Calculated properties

compound & space group & theory & remark & result \\
\hline
C7H5Br2NO2 & P-1 & RS-DDH & - & calculated band-gap energy 4.89 eV \\
Ni2AgIn2 & P3m1 & HSE & without LO-TO splitting & ω$_{max}$(Γ) 221 cm^-1 \\